{"formula": "a-Al2O3 slab with 7.2 surface OH per nm²", "case": "reaction C6H12BO3* + H* → C6H13BO3 at a full inhibitor layer of pinacolborane (bound by HBpin + H* → BC6H12O2* + H2; 2.7 per nm²), surface cell area 1.11 nm²", "xc": "rev-vdW-DF2//r2SCAN+rVV10", "remark": "r2SCAN+rVV10 missed its lab check on layers' densities and losses; one patch of a glass that a learned potential made; the slab has a lower form", "activation energy (E_act) [eV]": 0.64, "reaction energy to the adsorbed products [eV]": 0.53, "E_rxn, separated final state [eV]": 1.29, "by-product desorption energy [eV]": 0.76}
{"formula": "a-HfO2 slab with 6.7 surface OH per nm²", "case": "reaction [C6H6N]* + Hf(OiPr)4 → OiPr* + [C6H6N]Hf(OiPr)3 (Hf(OiPr)4 = tetraisopropoxohafnium) at a full inhibitor layer of aniline (bound by aniline + OH* → C6H6N* + H2O; 4.2 per nm²), 10 Pa gas pressure, 1.19 nm² cell", "xc": "transition-state theory on HSE06-D3(BJ)//r2SCAN+rVV10", "remark": "not checked against measurements; from a constrained structure, not a true saddle; one patch of a glass that a learned potential made; with estimated vibrations", "log10 of the reverse rate constant in s⁻¹ at 250 °C": 1.5, "log10 of the reactive sticking coefficient at 250 °C": -17.4}
{"formula": "GaN(0001) fully covered by OH and H2O in a 3:1 ratio, one per top Ga site", "case": "bis(ethylcyclopentadienyl)ruthenium adsorbed, 10 Pa gas pressure, 1.05 nm² cell", "xc": "transition-state theory on r2SCAN+rVV10", "remark": "not checked against measurements; the polar slab has an unscreened field; the slab has a lower form", "lg θeq for molecular adsorption at 250 °C, with no reactions considered": -6.5}
{"formula": "0.25 ML O(hcp)/Ru(0001) in the (2×2) phase", "case": "reaction Hf(OtBu)4 → C16H35HfO4* + H* (by C-H scission, on the surface's metal atoms; Hf(OtBu)4 = tetrakis(tert-butoxo)hafnium), 10 Pa gas pressure, 1.76 nm² cell", "xc": "transition-state theory on optB88-vdW//r2SCAN+rVV10", "remark": "r2SCAN+rVV10 missed its lab check on sticking probabilities; other bonds change too; with estimated vibrations", "log10 of the reverse rate constant in s⁻¹ at 250 °C": 6.8}